Calculated properties

compound & space group & method & calculated bandgap [eV] \\
\hline
ordered Al$_{0.5}$In$_{0.5}$ & Pmma & DFT-HSE06 & 0.0 \\